Calculated properties

r²SCAN gives Li at the Pd position in hexagonal PdPt₄La in P-6m2, #187 (on 1 of 6 sublattice sites) a substitution energy of -0.53 eV.

OFR2 predicts that Cd at the In position (4-fold site) in tetragonal In₅S₈ in I-4m2, #119 (on 1 of 10 sublattice sites) (remark: doubtful: it includes the strain energy of another functional's geometry) has a substitution energy of 1.12 eV.

GGA-PBEsol gives Zr at the Pt position in Cu3Au-type Cu₃Pt (on 1 of 8 sublattice sites) a substitution energy of 0.42 eV.

TM gives Zn substituting for Mg (next to 4 Pt and 4 Rh) in Mg3RhPt2 in P-3m1 (1 in 24) (remark: doubtful: it includes the strain energy of another functional's geometry) a substitution energy of 0.17 eV.

PET-OMAD-S (machine-learned potential) gives Ga at the Sb position in rhombohedral Au₃Sb₂ in R-3m, #166 (on 1 of 14 sublattice sites) (remark: doubtful: it relaxed to a cell whose proportions differ from the given one's by over 8%) a substitution energy of -0.35 eV.

r²SCAN gives Zr substituting for In (11-fold site) in Ni2In3 in P-3m1 (1 in 27) (remark: doubtful) a substitution energy of -0.27 eV.

SevenNet-0 (machine-learned potential) gives Pd at the Mn position in AlB2-type manganese diboride (on 1 of 8 sublattice sites) (remark: not the ground state) a substitution energy of 1.55 eV.

vdW-DF3-opt1 predicts that Sn at the vanadium position in trigonal CV₂ in P-3m1, #164 (on 1 of 18 sublattice sites) has a substitution energy of 3.13 eV.

r²SCAN gives Ag substituting for Cu in CuAl7 in P4/mmm (1 in 8) a substitution energy of 0.45 eV.

TM predicts that Cu at the Ag position in monoclinic SnHgAg₂Se₂Te₂ in C2, #5 (on 1 of 8 sublattice sites) (remark: doubtful: it includes the strain energy of another functional's geometry) has a substitution energy of -0.11 eV.

HSE gives Nb at the Zr position in tetragonal Sn₂ZrSc₃ in P-4m2, #115 (on 1 of 4 sublattice sites) (remark: doubtful: it includes the strain energy of another functional's geometry) a substitution energy of 0.40 eV.

GGA-PBEsol predicts that Cd at the Si position in akimotoite (magnesium metasilicate) in R-3, #148 (on 1 of 8 sublattice sites) has a substitution energy of 9.31 eV.

HSE predicts that Hg at the Ag position (next to 10 Ag and 2 Al) in monoclinic AlAg₂ in P2/m, #10 (on 1 of 16 sublattice sites) has a substitution energy of 0.28 eV.

r²SCAN gives Ta at the Y position in tetragonal Ga₂Co₂Y in I4/mmm, #139 (on 1 of 5 sublattice sites) a substitution energy of 2.83 eV.

LDA gives V substituting for Sn in SrSnS3 in R-3 (1 in 6) (remark: doubtful: it includes the strain energy of another functional's geometry) a substitution energy of -0.78 eV.

r²SCAN+rVV10 gives Be substituting for Cr in Cr2GaC MAX phase in P63/mmc (1 in 16) (remark: doubtful) a substitution energy of -0.85 eV.